Computed values

Calculations on the magnesium chromium vanadium oxide MgCrVO4 (Imma) with r2SCAN+U yield a ρ_calc of 4.31 g cm⁻³ and an energy above the convex hull of competing phases of 5 meV per atom.
With PBEsol, we obtain for ThNi5P2 (Immm) a ρ_calc of 9.31 g cm⁻³, an energy above the convex hull of competing phases of 9 meV per atom and a DOS(E_F) of 0.81 per eV per atom.
Calculations on the lead titanium oxide Pb8Ti8O23 (Pm) with r2SCAN+U yield a ρ_calc of 7.68 g cm⁻³ and an energy above the convex hull of competing phases of 69 meV per atom.
Calculations on AlGeTe (R-3m) with r2SCAN yield a ρ_calc of 4.33 g cm⁻³, an energy above the convex hull of competing phases of -39 meV per atom and a crystal binding energy relative to isolated atoms of 3.60 eV/atom.
Calculations on ClLa2N (R-3m) with r2SCAN yield a ρ_calc of 6.17 g cm⁻³, an energy above the convex hull of competing phases of -36 meV per atom, a crystal binding energy relative to isolated atoms of 5.34 eV/atom and a DOS(E_F) of 0.26 per eV per atom.
Calculations on the calcium scandium ruthenium oxide Ca2ScRuO6 (P2_1/c) with r2SCAN yield a ρ_calc of 4.52 g cm⁻³, an energy above the convex hull of competing phases of -34 meV per atom and a crystal binding energy relative to isolated atoms of 5.92 eV/atom.
With r2SCAN+rVV10, we obtain for NaTlS3 (Cmc21) a ρ_calc of 4.57 g cm⁻³, an energy above the convex hull of competing phases of 31 meV per atom and a crystal binding energy relative to isolated atoms of 3.06 eV/atom.
With r2SCAN, we obtain for F2O2PRb (Pnma) a ρ_calc of 3.08 g cm⁻³, an energy above the convex hull of competing phases of -1 meV per atom and a crystal binding energy relative to isolated atoms of 4.64 eV/atom.
Calculations on TiNb2C3 (C2/c) with r2SCAN yield a ρ_calc of 6.85 g cm⁻³, an energy above the convex hull of competing phases of -5 meV per atom, a crystal binding energy relative to isolated atoms of 7.52 eV/atom and a DOS(E_F) of 0.30 per eV per atom.
Calculations on B6HfO18Sr7 (R-3) with r2SCAN yield a ρ_calc of 4.48 g cm⁻³, an energy above the convex hull of competing phases of -2 meV per atom and a crystal binding energy relative to isolated atoms of 6.48 eV/atom.
With r2SCAN, we obtain for the vanadium hydride V2H (C2/m) a ρ_calc of 6.00 g cm⁻³, an energy above the convex hull of competing phases of 9 meV per atom, a crystal binding energy relative to isolated atoms of 4.07 eV/atom and a DOS(E_F) of 0.71 per eV per atom.
Calculations on the Ru-Ir compound Ru4Ir5 (R-3m) with r2SCAN yield a ρ_calc of 18.12 g cm⁻³, an energy above the convex hull of competing phases of 36 meV per atom, a crystal binding energy relative to isolated atoms of 6.77 eV/atom and a DOS(E_F) of 0.93 per eV per atom.
Calculations on the rubidium holmium copper sulfide RbHo2Cu3S5 (Cmcm) with r2SCAN+rVV10 yield a ρ_calc of 5.80 g cm⁻³ and an energy above the convex hull of competing phases of -3 meV per atom.
With r2SCAN, we obtain for the calcium platinum silicide CaPtSi3 (I4mm) a ρ_calc of 6.04 g cm⁻³, an energy above the convex hull of competing phases of 12 meV per atom, a crystal binding energy relative to isolated atoms of 5.04 eV/atom and a DOS(E_F) of 0.27 per eV per atom.
With r2SCAN, we obtain for the praseodymium titanium nitride PrTiN2 (R-3m) a ρ_calc of 7.00 g cm⁻³, an energy above the convex hull of competing phases of 207 meV per atom and a DOS(E_F) of 0.31 per eV per atom.
Calculations on the lithium calcium ruthenium oxide LiCa3RuO6 (R-3c) with r2SCAN yield a ρ_calc of 4.11 g cm⁻³, an energy above the convex hull of competing phases of -31 meV per atom and a crystal binding energy relative to isolated atoms of 5.35 eV/atom.